Task: estimate the r²SCAN+rVV10 result for the (001) facet of LiGa2SbSe2 (space group I-4m2, no. 119).
Answer: specific surface energy 0.51 J/m²

Q: What does DFT (r2SCAN) give for the (11-20) facet of Zr-Nb-Fe-Ga compound ZrNb3Fe6Ga2 (space group P3m1, no. 156)?
A: The specific surface energy is 2.30 J/m².

Task: estimate the DFT (r2SCAN) result for LaPdSn (space group P-62m).
Answer: bulk modulus K 88 GPa

Q: What does DFT (r2SCAN) give for the Hf-V-Ru compound Hf2VRu3 (space group P-3m1, no. 164)?
A: The site magnetic moment (max.) is 1.30 μ_B, the μ0M is 0.00 T, the absolute DOS spin polarization at EF is 0.00 % and the energy change from FM to the most stable non-FM ordering is -75 meV per magnetic atom.

Q: What does DFT (r2SCAN) give for the (110) facet of vanadium oxide VO (space group Pbcm, no. 57)?
A: The vacuum work function is 3.12 eV.

Q: What does r²SCAN+DMFT at 600 K give for FeInZr2AsO5 (space group P2_1/c, no. 14) (double counting: following, bands: r2scan, kelvin: 600)?
A: The magnetic-ion PDOS normalized to the total DOS at the poorer DMFT gap edge (0 when the gap is absent or determined by a wide band) is 0.00 %.

Task: estimate the DFT (r2SCAN) result for the copper chromium sulfide CuCr5S8 (space group I-4m2, no. 119).
Answer: site magnetic moment (max.) 3.03 μ_B, μ0M 0.71 T, absolute DOS spin polarization at EF 100 % and energy change from FM to the most stable non-FM ordering 37 meV per magnetic atom

Q: What does DFT (r2SCAN) give for the scandium iron carbide Sc3FeC4 (space group Immm, no. 71)?
A: The site magnetic moment (max.) is 2.13 μ_B, the μ0M is 0.00 T, the absolute DOS spin polarization at EF is 0.00 % and the energy change from FM to the most stable non-FM ordering is -23 meV per magnetic atom.

Task: estimate the DFT (r2SCAN) result for Ti2VGa (space group Fm-3m).
Answer: bulk modulus K 123 GPa

Task: estimate the OFR2 result for the Mn-Ni compound Mn3Ni (space group Pm-3m, no. 221).
Answer: V/N 10.9 Å3/atom

Q: What does diffusion Monte Carlo on cohesion (with LDA's fixed nodes, against r²SCAN) give for ordered AlAs0.5P0.5 (space group I-42d, no. 122)?
A: The change in cohesive energy on going from DFT to diffusion QMC is 0.01 eV/atom.

Q: What does r²SCAN+U give for Er6Mn5O18 (space group P21/c) (remark: 4f moments left out; the magnetic order is undecided)?
A: The magnetic moment per atom is 0.59 μB/atom.